Calculated properties

substitutional magnesium (Mg_In) with additional hydrogen near the a-HfO₂/a-In₂O₃ heterointerface, within non-crystalline In₂O₃, 3.0 Å from interface no. 1
functional: TASK
remark: one site in one model; a metastable level in HSE06; the glass itself may hold the carrier; its depth differs with its charge; the same calculation in HSE06 missed its lab check
transition level above valence band of amorphous In2O3 (+2/+1): 0.21 eV